First-principles data

r2SCAN run on MoPt2-type VNi2, +2% strain applied along the [001] axis finished: density of states N(E) averaged over approximately E_F ± 0.2 eV = 0.818 states/eV per atom, average Fermi velocity = 3.548 10⁵ m/s, total energy per atom referenced to zero strain = 3.557 meV per atom, longitudinal stress in uniaxial tension (+) or compression (−) = 5.031 GPa
PBEsol run on ZnMg3SeTe2S (space group Pm) finished: bulk modulus B_0 = 46 GPa
HSE06 run on rutile RuO2, +1% biaxial strain parallel to (110) finished: density of states N(E) averaged over approximately E_F ± 0.2 eV = 0.191 states/eV per atom
PET-OMat-S (machine-learned potential) run on ordered CdMnSe0.5Te1.5 (space group P3m1, No. 156) (remark: not the ground state) finished: lowest optical phonon frequency at Γ (imaginary shown as negative) = 23.65 cm⁻¹
WC run on TiV2Si6 (space group C222, No. 21) finished: density of states N(E) averaged over approximately E_F ± 0.2 eV = 0.339 states/eV per atom
LDA run on ordered In0.8Ga0.2Sb (space group Imm2, No. 44), -1.2% biaxial strain parallel to (001) finished: cell volume per atom = 32.1 Å3/atom
HSE06 run on RuRhGa2 (space group P4/mmm, No. 123) (remark: without LO-TO splitting) finished: top zone-centre optical mode = 261 cm⁻¹
PBEsol run on HgGePAs (space group I212121, No. 24) finished: cell volume per atom = 23.6 Å3/atom